Calculated properties

We ran r2SCAN+rVV10 on a free-standing (111) film of 5 cation layers cut from monoclinic (P21/c) HfO2 (at +3% biaxial strain, bare) (remark: not checked against measurements) and found that its effective coordination number (ECN) in cation layer 1 from the surface, top and bottom averaged is 5.2, its effective coordination number (ECN) in cation layer 2 from the surface, top and bottom averaged is 6.7 and its effective coordination number (ECN) in cation layer 3 from the surface, top and bottom averaged is 6.7.
We ran r2SCAN+rVV10 on a vacuum-separated ZrO2 (100) slab containing 6 cation layers and constructed from the monoclinic structure (space group P21/c) (in-plane lattice relaxed, with areas as cut, bare) (remark: not checked against measurements) and found that its effective coordination number (ECN) in cation layer 1 from the surface, top and bottom averaged is 5.2, its effective coordination number (ECN) in cation layer 2 from the surface, top and bottom averaged is 6.7 and its effective coordination number (ECN) in cation layer 3 from the surface, top and bottom averaged is 6.7.
When a vacuum-separated Hf0.5Zr0.5O2 (010) slab containing 4 cation layers and constructed from the monoclinic structure (space group P21/c) (Hf and Zr in alternate planes, bare) is calculated with r2SCAN+rVV10 (remark: not checked against measurements; the film left that phase as it relaxed, and what it became depends on the search), the effective coordination number (ECN) in cation layer 1 from the surface, top and bottom averaged is 5.2 and the effective coordination number (ECN) in cation layer 2 from the surface, top and bottom averaged is 6.3.